We ran a collision-limit estimate on CCSD(T)//PBE0-D3(BJ) on the gas-phase reaction GeMe3(OH) → GeMe3 + OH (remark: not checked against measurements) and found that its log10 of the upper limit to the high-pressure-limit rate constant (s⁻¹) at 200 °C is -31.9, its log10 of the upper limit to the high-pressure-limit rate constant (s⁻¹) at 300 °C is -23.3 and its log10 of the upper limit to the high-pressure-limit rate constant (s⁻¹) at 400 °C is -17.2.

When the gas-phase reaction BH2(NEtMe) → BH(NEtMe) + H is calculated with a collision-limit estimate on PBE0-D3(BJ) (remark: not checked against measurements), the log10 of the upper limit to the high-pressure-limit rate constant (s⁻¹) at 200 °C is -30.2, the log10 of the upper limit to the high-pressure-limit rate constant (s⁻¹) at 300 °C is -21.9 and the log10 of the upper limit to the high-pressure-limit rate constant (s⁻¹) at 400 °C is -16.1.